Simulation summary

With r2SCAN+rVV10, we obtain for the reaction O-H* + PCl3 → O-PCl2* + HCl (first ligand exchange) on hydroxylated m-HfO2(-111) (2.3 terminal OH nm⁻², 2.3 bridging OH nm⁻²) (1.31 nm² supercell) a zero-point vibrational energy (ZPVE) correction to the adsorption energy prior to reaction of 0.02 eV and a zero-point contribution to the reaction energy, with reactants and products each at infinite separation of -0.10 eV.
Calculations on C_O+F near the a-SiO2/a-InGaZnO4 interface (model 2) (depth in a-InGaZnO4 = 1.9 Å, relative to interface 1) with HISS (remark: one site in one model; one charge is only metastable; the glass itself may hold the carrier; includes a wider rearrangement of the stack; its depth differs with its charge; the same calculation in HSE06 missed its lab check) yield an E(+3/+2) − EV, with EV of amorphous InGaZnO4 of 4.04 eV.
With PBEsol on HSE06 geometries, we obtain for an O vacancy (charge 0; 5.3 Å into the amorphous HfO2 from the interface; nearest its centre are Hf at 2.0 Å, Hf at 2.0 Å and Hf at 2.1 Å) in a stack of HfO2 on Si(001) (remark: atoms' shifts narrowly missed their lab check; one small model of the interface) a defect-induced initial-state O 1s CLS of a single atom at 3.7 Å from the centre of the defect of 0.03 eV.
With DD-PBE0, we obtain for interstitial hydrogen in amorphous indium titanium oxide (In:Ti = 5:1) (remark: a learned potential made the glass; not checked against measurements; single trapped electrons weren't searched, and may be lower in hybrids; some of its traps are shallow in r2SCAN, and may ionise in a larger cell) a spread (1σ) of the +1/-1 defect transition level over sites of 0.21 eV and a transition energy E(+1/-1), standard deviation over sites, after any downhill jump in each charge state of 0.20 eV.
With DFT (PBEsol), we obtain for a (110) superlattice of perovskite BaTiO3 and BaSnO3 (3 and 1 cation planes in turn, stress-free, space group Pmm2, pseudocubic axes a ≤ b) (remark: not checked against measurements; the cell is polar, so this may be a frozen ferroelectric's response) a polarization P from ionic displacements and formal charges of 17.9 μC/cm2.
With r2SCAN meta-GGA, we obtain for N on the B site in c-boron nitride (net spin moment: 0 μB for charge +2, 1 μB for charge +1) (remark: such values missed their lab check) a Franck–Condon relaxation energy in charge state +2 after a vertical transition from charge state +1 of 1.17 eV, a dimensionless Huang–Rhys coupling constant S for the defect relaxing in charge state +2 from its charge +1 geometry of 14, an effective harmonic phonon energy of the q = +2 potential energy curve in the +2/+1 configuration coordinate diagram of 77 meV, a Franck–Condon relaxation energy in charge state +1 after a vertical transition from charge state +2 of 2.51 eV, a dimensionless Huang–Rhys coupling constant S for the defect relaxing in charge state +1 from its charge +2 geometry of 29 and an effective harmonic phonon energy of the q = +1 potential energy curve in the +2/+1 configuration coordinate diagram of 85 meV.
Calculations on an additional rhenium atom in the amorphous Ru37Ta37N26 matrix (seeded in the largest open-volume sites and relaxed, site-averaged) with RPBE on r2SCAN geometries (remark: not checked against measurements; a learned potential made the glass) yield an incorporation energy with respect to bulk Re of 1.61 eV.
Calculations on V_O in amorphous Sn-Zn-O (Sn:Zn = 1:1 at. ratio) (sample of 23 electron-trapping sites, Fermi energy at the conduction band edge) with HSE06 (relaxed in HSE06) (remark: a learned potential made the glass; not checked against measurements) yield a fraction of sites with thermodynamically stable charge state 0 of 61 % and a fraction of sites with thermodynamically stable charge state +2 of 39 %.
With rev-vdW-DF2, we obtain for the band of the O-H stretch of OH bonded to two Zn (one mode per cell) at the reacting site before the step O-H* + HfCl4 → O-HfCl3* + HCl on a-InGaZnO4 surface at a coverage of 6.9 OH/nm² (cell area 1.2 nm²) (remark: not checked against measurements; one small patch, and a learned potential made the glass) an IIR per cell (E ⊥ surface) of 18 km/mol.
Calculations on the reaction C3H8(g) → CH(CH3)2* + H* (dissociative adsorption; CH(CH3)2 goes to the Al atom and H to the N atom) at two top atoms that face each other across a trough (bare Al and bare N) on bare (10-10) face of AlN (1.23 nm² supercell) with HSE06-D3(BJ)//r2SCAN+rVV10 (remark: its k-points omit Γ, so the gap may be too wide) yield a calculated HOMO–LUMO gap of the thin slab before reaction (including surface states) of 4.17 eV, a vacuum-referenced highest occupied level of the unreacted slab of -6.33 eV, a pre-reaction slab LUMO (vs. vacuum) of -2.16 eV, a calculated thin-slab Eg at the TS including surface states of 3.74 eV and a calculated final-state thin-slab band gap (products adsorbed, surface states included) of 3.36 eV.
With harmonic transition-state theory on optB88-vdW//rev-vdW-DF2, we obtain for the surface reaction Si2Cl6(a) → 2 SiCl3(a) on Si-terminated NbSi2 (10-12) precovered with 5.2 Br per square nanometre (surface cell area 1.53 nm²) (remark: the same calculation in rev-vdW-DF2 missed its lab check on clean surfaces' barriers; the barrier may be too low, as DFT didn't follow the whole path; may be too fast, as any rise to the separated fragments isn't counted) a log10 of the reactive sticking coefficient at 300 °C, neglecting site blocking by the layer of -11.8.
With r2SCAN meta-GGA, we obtain for Be on Ga's site next to interstitial F in wurtzite GaN (P63mc) (charge -1, Cs symmetry, local vibrational mode: the 2nd highest of 7) (remark: may lie within the host's longitudinal optical band) a mode kinetic energy fraction on N at 1.79 Å from the defect's Be of 0.26, a mode kinetic energy fraction on N at 2.07 Å from the defect's F of 0.25, a mode kinetic energy fraction on N at 1.80 Å from the defect's Be of 0.24 and a KE(defect F)/KE(mode) of 0.09.
With HSE06+rVV10 on r2SCAN+rVV10 geometries, we obtain for an isolated In atom on suspended defect-free single-layer 2H-WSe2, strained 2% biaxially in tension (adsorbed state, 81-atom supercell of the sheet) (remark: the spin state depends on the k-mesh) a highest occupied level relative to vacuum on the atom side of -3.75 eV and a LUMO level, with the atom-side vacuum level as zero of -3.49 eV.
Calculations on a Zn atom (bonded to 4 O; 3.65 Å from the defect) at an O vacancy holding one H (charge -1; as H on metal; the missing O was bonded to 2 In and 2 Zn; nearest metals In at 2.2 Å, In at 2.3 Å, Zn at 2.4 Å, Ga at 2.9 Å and Zn at 3.0 Å) in amorphous In-Ga-Zn oxide (In:Ga:Zn = 2:1:3) with LAK on r2SCAN geometries (remark: such values missed their lab check; a learned potential made the glass; it may ionize in a larger cell; metals trap two of the electrons, and in HSE06 such forms are almost never as stable as charge +1) yield a QCC C_Q for Zn-67 of 31.2 MHz.
With PBEsol ΔSCF on HSE06 geometries, we obtain for a Hf atom (bonded to 5 O at 1.96 to 2.17 Å; 6.1 Å from the defect's centre; 1.2 Å into the monoclinic HfO2 from the interface) at an O vacancy with added 2 H (charge +4; 0.5 Å into the amorphous SiO2 from the interface) in a stack of interface model of monoclinic HfO2(001) on a-SiO2 (remark: atoms' shifts narrowly missed their lab check; one small model of the interface; atoms move off their sites; the passivant doesn't stay bonded at the defect; a final state kept from drawing electrons into an empty level; the frozen core made Hf's shifts 21% too large in test molecules) a shift in the hafnium 4f binding energy from its average in the interior of the monoclinic HfO2 in the structure without the defect of 1.40 eV, a frozen-orbital (initial-state) contribution to the Hf 4f BE shift relative to the mean line of the defect-free monoclinic HfO2 interior of 1.28 eV and a final-state relaxation contribution to the Hf 4f BE shift relative to the average for atoms inside pristine monoclinic HfO2 of 0.12 eV.
Calculations on an ordered monolayer of the sulfonic acid C10H5F17O3S (R-SO3H → RSO3* + ½ H2, R = 1H,1H,2H,2H-perfluorodecyl) on bare Pt(111) surface (surface density 3 molecules per nm², 1 in each cell) with BEEF-vdW on rev-vdW-DF2 geometries (remark: this kind of calculation missed its lab check; such changes were mostly too negative) yield a work function shift ΔΦ on coating of -0.02 eV.